Calculated properties

## CaBi2SnO6 in R-3, +0.75% (0001) biaxial strain
AM05 results
volume: 15.2 Å³ per atom

## MgZn2O3 in Cm
SevenNet-l3i5 (machine-learned potential) results
volume: 12.3 Å³ per atom